First-principles data

According to DFT (r2SCAN), titanium at the coincidence-lattice interface of rhodium (111) with the (0001) face of β-phase Si3N4 (site of lowest segregation energy, one solute atom per 1.56 nm², near-coincidence match of 25:3 surface cells, in-plane rotation 30°, misfit accommodated by straining Si3N4 2% and 2%) (remark: an idealized interface, with no sites tried inside the Si3N4) has a Hirshfeld magnetic moment of the titanium solute of 0.00 μB.